DFT results

Al$_2$PAs (P3m1, trigonal) (+2% biaxial strain in the (0001) plane, other dimensions held) was studied in GFN1-xTB (tight binding), where its E$_{strained}$ − E$_{unstrained}$ equals 8.313 meV per atom and its average of the two in-plane principal stresses (tension taken as positive) equals 2.909 GPa.
SiGe (Pmma, orthorhombic) (+3.6% uniaxial strain along [001], other dimensions held) was studied in DFT (PBEsol), where its E$_{strained}$ − E$_{unstrained}$ equals 11.46 meV per atom and its axial stress under uniaxial loading (tensile positive) equals 4.683 GPa.
Within DFT (PBEsol), KRbAu2O4 (Amm2) (-2% biaxial strain in the (001) plane) is found to have an E$_{strained}$ − E$_{unstrained}$ of 5.123 meV per atom and an average of the two in-plane principal stresses (tension taken as positive) of -1.805 GPa.
Within MEAM (force field), MnFeCo$_2$Ni$_4$ (Pmm2, orthorhombic) (+2% uniaxial strain along [100], other dimensions held) is found to have an E$_{strained}$ − E$_{unstrained}$ of 3.490 meV per atom and an axial stress under uniaxial loading (tensile positive) of 4.883 GPa.
Within DFT (LDA), Mg$_2$Zn$_4$SSe$_5$ (P3m1, trigonal) (+1.6% biaxial strain in the (0001) plane, other dimensions held) is found to have an E$_{strained}$ − E$_{unstrained}$ of 5.003 meV per atom and an average of the two in-plane principal stresses (tension taken as positive) of 2.105 GPa.
Within PET-MAD-S 1.6 (machine-learned potential), A15 Nb$_3$Sb (+2% uniaxial strain along [110]) is found to have an E$_{strained}$ − E$_{unstrained}$ of 4.375 meV per atom and an axial stress under uniaxial loading (tensile positive) of 3.731 GPa.
Within EAM (force field), TaWMo (Fmm2, orthorhombic) (-1.5% uniaxial strain along [100]) is found to have an E$_{strained}$ − E$_{unstrained}$ of 3.156 meV per atom and an axial stress under uniaxial loading (tensile positive) of -4.121 GPa.
Within DFT (PBEsol), SrFe2P4O14 (P-1) (+3% biaxial strain in the (001) plane) (remark: not the ground state; doubtful) is found to have an E$_{strained}$ − E$_{unstrained}$ of 9.320 meV per atom.
Ba$_2$Si (Fm-3m, cubic) (-0.75% biaxial strain in the (001) plane) was studied in DFT (PBE), where its E$_{strained}$ − E$_{unstrained}$ equals 0.825 meV per atom and its average of the two in-plane principal stresses (tension taken as positive) equals -0.397 GPa.
Within DFT (PBEsol), GaBN2 (P3m1) (+1.6% biaxial strain in the (0001) plane) is found to have an E$_{strained}$ − E$_{unstrained}$ of 6.815 meV per atom and an average of the two in-plane principal stresses (tension taken as positive) of 7.989 GPa.
Within LAK, WMoSi$_4$ (P2, monoclinic) (+1.5% biaxial strain in the (100) plane) is found to have an E$_{strained}$ − E$_{unstrained}$ of 9.524 meV per atom and an average of the two in-plane principal stresses (tension taken as positive) of 7.461 GPa.
Within DFT (PBE), W$_3$Mo (P2/m, monoclinic) (+1.5% shear strain between [001] and [010]) is found to have an E$_{strained}$ − E$_{unstrained}$ of 1.603 meV per atom and a shear component of the stress tensor of 2.078 GPa.